Computed values

Within B2GP-PLYP-D3(BJ)//ωB97X-D3(BJ), the CoCl2⁻ + OH channel of dissociative attachment to CoCl2(OH) in the gas phase (remark: not checked against measurements; spin-contaminated) is found to have a reaction threshold energy from thermochemistry at 0 K of -0.94 eV. Within ωB97M-V//ωB97X-D3(BJ), the dissociation of WF2Cl2⁻ into WFCl2⁻ and F in the gas phase (remark: not checked against measurements; a ground state's spin is unsure) is found to have a reaction energy for dissociation at 0 K of 6.15 eV.